DFT results

| Compound | Case | Method | Remark | ΔE_ads for the molecularly adsorbed state (negative = stable) [eV] |
|---|---|---|---|---|
| amorphous SiO2 film surface with an areal OH density of 4.1/nm² | MoO2Cl2 adsorbed on a full inhibitor layer of butanoic acid (bound by nPrCOOH + OH* → C4H7O2* + H2O; 3.4 per nm²), less one molecule per cell,, supercell area of 1.45 nm² | ωB97M-V//r2SCAN+rVV10 | not checked against measurements; one patch of a glass that a learned potential made; the slab has a lower form | -0.79 |